Compound  Space group  System  Method  Remark  Formation energy from the elements [eV atom⁻¹]
trigonal Nb3MoCu2Al6  #156  -  OFR2  doubtful: it includes the strain energy of another functional's geometry  -0.39
hexagonal ZrTiGe  #189  -  AM05  doubtful: it includes the strain energy of another functional's geometry  -0.57
rhombohedral Pb2In3GaO8  #166  -  DFT (PBEsol)  -  -1.53
orthorhombic Cu3BiSe4  #31  -  DFT-LDA  doubtful: it includes the strain energy of another functional's geometry  -0.12
orthorhombic Sr2AgZn  #38  -  PET-OMAD-S (machine-learned potential)  -  -0.21
monoclinic Cs2TaF2Br4  #12  -  SevenNet-0 (machine-learned potential)  -  -2.03
monoclinic Fe3Co8Ni2  #12  -  DFT (PBEsol)  -  0.01
Nb2RhAl3  P63/mmc  -  PET-OMat-S (machine-learned potential)  -  -0.60
tetragonal ScV2  #139  -  DFT (PBEsol)  -  0.12
monoclinic Sn2Ge3Se4Te  #8  -  PET-MAD-S 1.6 (machine-learned potential)  -  -0.22
Li2RaGeTe2Se2  Fmm2  -  DFT (r2SCAN)  -  -1.15
monoclinic RhPoBr  #12  two-dimensional (2D) nanosheet, 1L  optB88-vdW  -  -0.33
trigonal ZrNb3Al2C2  #156  -  PET-OMAD-S (machine-learned potential)  -  -0.61
monoclinic Al2B6P2Sb5As  #8  -  DFT (PBEsol)  -  0.31
orthorhombic Rb2Pt3S4  #69  -  DFT (PBEsol)  -  -0.75
monoclinic Co3NiAg2Sb8  #8  -  MACE-MPA-0 (machine-learned potential)  -  -0.04
tetragonal VGeO4  #109  -  DFT-LDA  doubtful: it includes the strain energy of another functional's geometry  -2.33
monoclinic Ni2AlSi2Ge  #4  -  MS1  doubtful: it includes the strain energy of another functional's geometry  -0.34
LiGaPb2O6  P-31m  -  DFT (r2SCAN)  -  -1.29
monoclinic RbAgGaF6  #5  -  OFR2  doubtful: it includes the strain energy of another functional's geometry  -2.15
Pt2Fe3Si2  C2/m  -  DFT (PBEsol)  -  -0.40
hexagonal SrPd2Ga3  #191  -  DFT (r2SCAN)  -  -0.65
hexagonal Y3NiIn5  #189  -  hybrid DFT (HSE06)  doubtful: it includes the strain energy of another functional's geometry  -0.61
rhombohedral Sc2SiSe  #166  -  PET-OMAD-S (machine-learned potential)  -  -1.23